DFT results

A platinum-for-hafnium substitution (PtHf) in ordered Hf0.5Zr0.5O2 (space group P2_1) (ordered phase of the alloy) was studied in HSE06 (remark: a charge may not be stable; the carriers may be the host's own), where its highest stable charge equals 2 e.
A vanadium-for-aluminum substitution in monoclinic Al3YN4 (space group Cm) (ordered-alloy cell, site 2a, N coordination number 4, mean interatomic distance to these N atoms 1.95 Å) was studied in DD-RSH-CAM (remark: this method missed its lab check), where its highest stable charge equals 2 e and its lowest stable charge equals -1 e.
Ca on Ge's site in rutile GeO2 (space group P42/mnm) was studied in HSE06 (remark: a further charge may be stable), where its highest stable charge equals 0.00 e and its lowest stable charge equals -2 e.
A scandium-for-tantalum substitution (ScTa) in anosovite-type tritantalum pentanitride (4c Wyckoff site, 6 N neighbors, mean distance 2.08 Å) was studied in r2SCAN with HSE06 band edges, where its highest stable charge equals 3 e.
A tellurium-for-phosphorus substitution (TeP) in cubic ordered Ga0.75Al0.25P (space group P-43m) (ordered phase of the alloy) was studied in r2SCAN with HSE06 band edges (remark: this method missed its lab check), where its highest stable charge equals 1 e and its lowest stable charge equals 0.00 e.
B on As's site in Al2SbAs (space group P-4m2) (an ordered alloy) was studied in r2SCAN+rVV10 with HSE06 band edges (remark: a further charge may be stable), where its highest stable charge equals 0.00 e and its lowest stable charge equals -2 e.
Within HSE06, a palladium-for-silicon substitution (PdSi) in zircon-type hafnium orthosilicate is found to have a highest stable charge of 1 e and a lowest stable charge of -4 e.
Within r2SCAN with HSE06 band edges, a bismuth-for-magnesium substitution (BiMg) in cubic ordered Mg0.125Zn0.875Se (space group F-43m) (ordered phase of the alloy) (remark: a further charge may be stable) is found to have a highest stable charge of 1 e and a lowest stable charge of 0.00 e.
Within HSE06, a nitrogen-for-sulfur substitution (NS) in galena (lead sulphide) (remark: this method missed its lab check) is found to have a highest stable charge of 0.00 e and a lowest stable charge of -1 e.